DFT results

Q: What does rev-vdW-DF2 give for solid V(C8H11)2 (C8H11 has SMILES CC1(C)C=C[CH-]C=C1) (crystalline molecular solid, P21/c symmetry, primitive-cell Z = 4)?
A: The average vanadium–carbon bond length is 2.194 angstrom, the shortest H···H contact between neighboring molecules is 2.17 angstrom, the shortest C···C contact between neighboring molecules is 3.31 angstrom and the smallest intermolecular C–H separation is 2.86 angstrom.